Calculated properties

bare ruthenium(0001), reaction C4H7O2* + H2O → nPrCOOH + OH* at a full inhibitor layer of butanoic acid (bound by nPrCOOH → C4H7O2* + ½ H2; 6.3 per nm²), in-plane cell area 1.57 nm² by optB88-vdW//r²SCAN+rVV10 (remark: r2SCAN+rVV10 missed its lab check on layers' densities and losses; includes a rearrangement of the surface; the saddle may be that of another motion) → activation barrier from the adsorbed state 1.12 eV
bare TiN(100), reaction [C5H4N]* + Mo(CO)6 → [C5H4N]Mo(CO)5* + CO at a full inhibitor layer of pyridine (bound by pyridine → C5H4N* + ½ H2; 4.5 per nm²), less one molecule per cell,, 1.78 nm² cell by optB88-vdW//r²SCAN+rVV10 (remark: not checked against measurements; from a constrained structure, not a true saddle; its electronic state is in doubt) → activation barrier from the adsorbed state 4.20 eV
hydroxylated monoclinic HfO2(-111) surface with 2.3 terminal and 2.3 bridging OH groups per nm², reaction O-H* + Ru(dmbd)(CO)3 → O-Ru(CO)3(dmbd·H)* (Ru(dmbd)(CO)3 = tricarbonyl(2,3-dimethylbutadiene)ruthenium), in-plane cell area 1.31 nm² by rev-vdW-DF2//r²SCAN+rVV10 (remark: r2SCAN+rVV10 missed its lab check on barriers; a lower path may exist) → activation barrier from the adsorbed state 1.75 eV, transition-state energy relative to the separated reactants 0.94 eV
methylated amorphous SiO2 (a model of SiOCH), with 2.8 Si-CH3 and 1.4 OH per nm², carrying the product of O-H* + CoCp(CO)2 → O-Co(CO)2* + CpH, reaction Co(CO)2* + H2 → CoH(CO)2* + H* (with that H on an atom that held the fragment), in-plane cell area 1.45 nm² by optB88-vdW//r²SCAN+rVV10 (remark: not checked against measurements; one patch of a glass that a learned potential made; the slab may have a lower form) → activation barrier from the adsorbed state 0.52 eV
amorphous MoO3 with 4.1 OH per nm² (a model of molybdenum's native oxide), reaction C4H12NOSi* + H2O → C4H13NOSi + OH* at a full inhibitor layer of bis(dimethylamino)dimethylsilane (bound by SiMe2(NMe2)2 + H* → SiC4H12N* + C2H7N; 2.0 per nm²), 1.46 nm² cell by HSE06-D3(BJ)//r²SCAN+rVV10 (remark: r2SCAN+rVV10 missed its lab check on layers' densities and losses; from a constrained structure, not a true saddle; one patch of a glass that a learned potential made) → activation barrier from the adsorbed state 1.85 eV, transition-state energy relative to the separated reactants 1.03 eV
θ-TaN(0001), with a full layer of NH in the places of the next N, reaction N-H* + SiMe3(NMe2) → N-SiMe3* + HNMe2 (SiMe3(NMe2) = (dimethylamino)trimethylsilane), 0.89 nm² cell by r²SCAN+rVV10 (remark: this method missed its lab check on barriers; a structure isn't fully relaxed) → activation barrier from the adsorbed state 2.78 eV, transition-state energy relative to the separated reactants 2.10 eV
(2×1)-reconstructed Si(100) with each dimer capped by one NH2 and one H (NH2 groups all on the same side of the row), reaction N-H* + Ru(EtCp)2 → N-Ru(EtCp)* + EtCpH (Ru(EtCp)2 = bis(ethylcyclopentadienyl)ruthenium) at a full inhibitor layer of butanethiol (bound by BuSH + NH2* → C4H9S* + NH3; 3.4 per nm²), less one molecule per cell,, in-plane cell area 1.18 nm² by rev-vdW-DF2//r²SCAN+rVV10 (remark: not checked against measurements; crowded by its periodic images) → activation barrier from the adsorbed state 3.29 eV
amorphous Si2N2O (1.7 NH2/nm², 3.4 OH/nm², 3.4 NH/nm²), reaction O-H* + Hf(MeCp)2Me(OMe) → O-Hf(MeCp)2Me* + MeOH (Hf(MeCp)2Me(OMe) = methoxo(methyl)bis(methylcyclopentadienyl)hafnium), in-plane cell area 1.18 nm² by rev-vdW-DF2//r²SCAN+rVV10 (remark: r2SCAN+rVV10 missed its lab check on barriers; its edge-sharing tetrahedra may be unusually reactive; one patch of a glass that a learned potential made; the slab has a lower form) → activation barrier from the adsorbed state 0.66 eV, transition-state energy relative to the separated reactants -0.38 eV